First-principles data

| Crystal | Symmetry | System | Theory | Remark | Result |
|---|---|---|---|---|---|
| MoSn4S10 | C2/m, monoclinic | nanosheet, 2-layer slab | HISS | doubtful | calculated E_gap 1.0 eV |
| ZrTi2Pt9 | P4/mmm, tetragonal | neutral platinum-on-titanium antisite defect (Pt_Ti), 24-atom simulation cell, with respect to the elemental phases | DFT-PBEsol | - | ΔE_f 3.3 eV |
| WV2O6 | P42/mnm, tetragonal | - | DFT (r2SCAN) | - | formation energy from the elements -2.5 eV per atom |
| PtTa2S6 | C2/m, monoclinic | bromine substituting for sulfur (Br_S) (site 2 of 3), 1 in every 18 substituted | r²SCAN+D3(BJ) | - | DOS within ~0.4 eV of E_F 0.134 states/eV per atom |
| HfTi2VSe8 | - | P substituting for Se (next to 1 Hf and 2 Ti) in a sheet, 1 in 16 | hybrid DFT (HSE06) | doubtful: the cells may be in different spin or electronic states, so their differences needn't come from the stated change | total magnetic moment per cell 2 Bohr magnetons; highest spin magnetic moment among all atomic sites 1.141 Bohr magnetons |
| HfPtNiIn(1 1 0) slab | F-43m, cubic | film thickness 6.8 Å | DFT (r2SCAN) | - | WF 4.2 eV |
| Ni3GeSi2 | P21/m, monoclinic | neutral germanium-on-nickel antisite defect (Ge_Ni) (next to 1 Ge, 4 Ni and 5 Si), 24-atom supercell | HISS | - | DOS within ~0.4 eV of E_F 0.308 states/eV per atom |
| Ta2CrMn3 | R-3m | - | DFT-PBEsol | - | DOS within ~0.4 eV of E_F 1.250 states/eV per atom; spin polarization near the Fermi level 8.25 %; highest spin magnetic moment among all atomic sites 0.864 Bohr magnetons |
| Cd5Zn3Se8 | Cm | neutral Se vacancy (site 8 of 8), 32-atom cell, from the pure elements | DFT (LDA) | doubtful: it includes the strain energy of another functional's geometry | ΔE_f 3.1 eV |
| Ni6In2N | Fm-3m | neutral Ni vacancy, 36-atom cell, from the pure elements | mBEEF | doubtful: it includes the strain energy of another functional's geometry | ΔE_f 0.6 eV |
| V3Mo(0 1 0) slab | Immm, orthorhombic | film thickness 12.8 Å | DFT-PBEsol | - | WF 4.8 eV |
| NaFeH3(11-20) slab | P63/mmc, hexagonal | film thickness 5.0 Å | PBEsol+SOC | - | WF 3.1 eV |
| MoIr2Co | Cmcm, orthorhombic | nickel substituting for cobalt (Ni_Co), 1 in every 8 substituted | r²SCAN+rVV10 | - | substitution energy E_sub -0.1 eV |
| LaScCu4 | Cmmm, orthorhombic | - | DFT-PBEsol | - | DOS within ~0.4 eV of E_F 0.685 states/eV per atom |
| GaSn2As | I-42d, tetragonal | - | DFT-PBEsol | - | B_0 49 GPa |
| Ra2YOsO6 | Fm-3m, cubic | - | hybrid DFT (HSE06) | not the ground state | calculated widest band gap in the vicinity of the Fermi level 1.815 eV; calculated energy separation between the highest filled and lowest empty states 1.815 eV; highest spin magnetic moment among all atomic sites 2.183 Bohr magnetons |
| KAu2PSe4 | I222, orthorhombic | neutral selenium vacancy (V_Se), 32-atom supercell | DFT (r2SCAN) | - | average nearest-neighbor outward relaxation at the defect site -0.387 Å; maximum atomic displacement in the host lattice 0.878 Å |
| Mg2VI6 | P-1, triclinic | sulfur substituting for iodine (S_I) (next to 3 Mg), 1 in every 24 substituted | r²SCAN+D3(BJ)-ATM | - | total magnetic moment per cell 11 Bohr magnetons; highest spin magnetic moment among all atomic sites 2.680 Bohr magnetons |
| Y4Ni8AlGaGe6 | I-42m, tetragonal | - | DFT (r2SCAN) | - | cell volume per atom 16 Å3/atom |
| WReS4 | Cm, monoclinic | nanosheet, 1L | rev-vdW-DF2 | - | formation energy from the elements -0.6 eV per atom |
| Y6Si2PTe3 | C2/m, monoclinic | neutral interstitial carbon atom (C_i), 36-atom simulation cell, with respect to the elemental phases | DFT (r2SCAN) | - | ΔE_f 2.1 eV |
| MgTl2SnS4 | I-42m, tetragonal | titanium substituting for tin (Ti_Sn), 1 in every 4 substituted | evGW@r²SCAN | - | calculated widest band gap in the vicinity of the Fermi level 2.174 eV; calculated energy separation between the highest filled and lowest empty states 2.174 eV |
| In2Te | C2/m | (010) surface, 10.9 Å film | DFT-PBEsol | - | DOS within ~0.2 eV of E_F 0.352 states/eV per atom |
| NbMoN | P4/nmm, tetragonal | neutral niobium vacancy (V_Nb), 24-atom simulation cell, with respect to the elemental phases | DFT (r2SCAN) | - | ΔE_f 3.3 eV |